{"formula": "wurtzite AlN", "case": "Os atom occupying an Al lattice site, charge +3, spin 1, about C3v symmetry, nucleus: N with 1 Os at 1.90 Å and 3 Al at 2.01 Å, 1.9 Å from the atom with the most spin", "xc": "PBEsol on HSE06 geometries", "¹⁴N isotropic hyperfine coupling constant [MHz]": 0.03, "dipolar hyperfine coupling T of ¹⁴N (A∥ = A_iso + 2T) [MHz]": -2.50, "CQ(¹⁴N) [MHz]": 1.75, "Voronoi atomic spin population ρ [electrons]": 0.187}